Simulation summary

Within r2SCAN meta-GGA, Dy7Ir2Te2 (Imm2) is found to have a permittivity at 633 nm (ε1) of 0.94 and a permittivity at 633 nm (ε2) of 12.

Ca2Ag3Ga4Sn (P-4m2) was studied in r2SCAN meta-GGA, where its field gradient Vzz (Ca) equals 1.55 ×10²¹ V/m², its field gradient's asymmetry (Ca) equals 0.37, its quadrupole coupling size (Ca) equals 1.53 MHz, its highest NQR line (Ca) equals 0.323 MHz, its field gradient Vzz (Sn) equals -5.30 ×10²¹ V/m² and its field gradient's asymmetry (Sn) equals 0.00.

Co2Ta9S6 (P-62m) was studied in r2SCAN meta-GGA, where its sizes of spin moments (with spin-orbit coupling, Co) equals 0.75 μB.

C32H20Br4N6NiS4 (P-1) was studied in r²SCAN+rVV10, where its electrons per atom (filled shells, Ni 3d) equals 8.7, its band centre from the valence band top (filled shells, Ni 3d) equals -1.91 eV, its electrons per atom (filled shells, C 2p) equals 2.6, its band centre from the valence band top (filled shells, C 2p) equals -6.57 eV, its electrons per atom (filled shells, N 2p) equals 3.2 and its band centre from the valence band top (filled shells, N 2p) equals -5.48 eV.